Simulation summary

Task: estimate the r2SCAN+U shifted to the HSE06 gap result for Ti4BCl6 [P-42_1m].
Answer: calculated absorption onset relative to the band gap 0.04 eV, optical absorption edge at 10 μm⁻¹ (direct transitions only) 1.24 eV, linear absorption coefficient (direct transitions, 589 nm) 44 per μm and ideal solar cell efficiency for a 0.5 μm thick absorber with direct absorption only 19.5 %